Calculated properties

conversion of adsorbed CH3CH2C(O)CHCCHCHCH and adsorbed oxygen into adsorbed CH3CHC(O)CHCCHCHCH and adsorbed OH on Ru(0001)
functional: rev-vdW-DF2
remark: not checked against measurements
reaction energy E_rxn, non-interacting separate adsorbates: 0.14 eV

the reaction AlH3Br* + MoO2Br* → MoHO2Br* + AlH2Br* on Mo(110)
functional: RPBE//rev-vdW-DF2
remark: this method puts whole depositions too far uphill; a bond is so stretched that an adsorbate may be little more than its pieces
reaction energy E_rxn, non-interacting separate adsorbates: -0.21 eV